DFT results

compound	case	method	remark	result
amorphous InGaZnO4	Zn atom (bonded to 3 O and 1 H; to 4 O without the defect; 1.86 Å from the defect) at an O vacancy holding one H (charge +1; as H on metal; the missing O was bonded to 1 In, 1 Ga and 1 Zn; nearest metals Ga at 2.0 Å, Zn at 2.0 Å, In at 2.5 Å, Zn at 3.2 Å and In at 3.4 Å)	r2SCAN	such values missed their lab check; a learned potential made the glass	QCC C_Q for Zn-67 -25.1 MHz; η (EFG) 0.42
amorphous indium gallium zinc oxide with an atomic ratio of In:Ga:Zn = 1:1:4	Zn atom (bonded to 4 O; 3.85 Å from the defect) at interstitial H (charge -1; as H on metal; nearest metals Ga at 1.6 Å, In at 2.2 Å, Zn at 2.5 Å, In at 3.4 Å and Ga at 3.5 Å)	r2SCAN	such values missed their lab check; a learned potential made the glass; usually not the lowest form at this charge; includes a lasting rearrangement of the glass; the sign means little, as η is near 1	QCC C_Q for Zn-67 -18.5 MHz; η (EFG) 0.94
non-crystalline Ga-Zn oxide of metal composition Ga:Zn = 1:1	Zn atom (bonded to 4 O; 3.29 Å from the defect) at an O vacancy (charge 0; the missing O was bonded to 2 Ga and 1 Zn; nearest metals Ga at 1.4 Å, Zn at 1.8 Å, Ga at 2.1 Å, Ga at 3.3 Å and Zn at 3.3 Å)	r2SCAN	such values missed their lab check; a learned potential made the glass	QCC C_Q for Zn-67 31.2 MHz; η (EFG) 0.34
amorphous In-Ga-Zn oxide (In:Ga:Zn = 1:1:2)	Zn atom (bonded to 5 O; to 4 O without the defect; 2.55 Å from the defect) at an O vacancy holding two H (charge +2; as one H on metal and a hydroxyl; the missing O was bonded to 1 In, 1 Ga and 2 Zn; nearest metals In at 2.0 Å, Zn at 2.2 Å, Zn at 2.4 Å, Ga at 2.6 Å and Zn at 3.5 Å)	HSE06 on r²SCAN geometries	such values missed their lab check; a learned potential made the glass; includes a lasting rearrangement of the glass	QCC C_Q for Zn-67 -24.5 MHz
amorphous indium gallium zinc oxide with an atomic ratio of In:Ga:Zn = 1:2:1	Zn atom (bonded to 4 O; 2.37 Å from the defect) at an O vacancy (charge +2; the missing O was bonded to 1 Ga and 3 Zn; nearest metals Zn at 2.2 Å, Zn at 2.4 Å, Ga at 2.7 Å, Zn at 2.9 Å and In at 3.5 Å)	r2SCAN	such values missed their lab check; a learned potential made the glass	QCC C_Q for Zn-67 45.8 MHz; η (EFG) 0.11
amorphous indium gallium zinc oxide with an atomic ratio of In:Ga:Zn = 2:2:1	Zn atom (bonded to 4 O at 1.92 to 2.12 Å), defect-free, melt-quenched sample 3	HSE06 on r²SCAN geometries	such values missed their lab check; a learned potential made the glass; the sign means little, as η is near 1	QCC C_Q for Zn-67 23.9 MHz
amorphous In-Ga-Zn oxide (In:Ga:Zn = 4:2:3)	Zn atom (bonded to 5 O; to 4 O without the defect; 2.48 Å from the defect) at interstitial H (charge +1; as a hydroxyl; nearest metals Zn at 2.5 Å, Zn at 2.5 Å, In at 2.5 Å, Ga at 2.8 Å and Ga at 2.8 Å)	HSE06 on r²SCAN geometries	such values missed their lab check; a learned potential made the glass	QCC C_Q for Zn-67 31.0 MHz
non-crystalline Ga-Zn oxide of metal composition Ga:Zn = 1:5	Zn atom (neighbours O at 1.90, 1.96, 2.01 and 2.10 Å; nearest metal Ga at 2.95 Å; 2.63 Å from the defect) at interstitial H (charge +1; as a hydroxyl; nearest metals Zn at 2.4 Å, Zn at 2.6 Å, Zn at 2.6 Å, Zn at 3.0 Å and Ga at 3.0 Å)	HSE06 on r²SCAN geometries	such values missed their lab check; a learned potential made the glass	QCC C_Q for Zn-67 22.1 MHz; η (EFG) 0.88